Computed values

At the rev-vdW-DF2 level, an ordered monolayer of the thiol C10H5F17S (R-SH → RS* + H*, R = 1H,1H,2H,2H-perfluorodecyl, H* on a surface anion) on clean (001) surface of monoclinic HfO2 (remark: this kind of calculation missed its lab check) shows a packing density with the lowest energy per molecule among 1.9, 2.53 and 3.79 of 1.90 molecules/nm². According to optB88-vdW on rev-vdW-DF2 geometries, an ordered monolayer of the phosphonic acid C11H23O3P (R-PO(OH)2 → RPO3H* + ½ H2, R = undec-10-enyl) on bare Cu(111) surface (remark: this kind of calculation missed its lab check) has a packing density with the lowest energy per molecule among 3.64, 4.55 and 5.21 of 4.55 molecules/nm².